| formula | space group | case | method | electron affinity [eV] |
|---|---|---|---|---|
| GeCrTe₃ | R3̄, no. 148 | two-dimensional crystal, number of layers: 2 | r²SCAN+rVV10 | 4.58 |